Simulation summary

Cu24Al7Sn (space group I4/mmm), (112) surface by r2SCAN => E_surf 1.41 J m-2
MgCr3N4 (space group Pm-3m), (100) surface by r2SCAN => E_surf 1.44 J m-2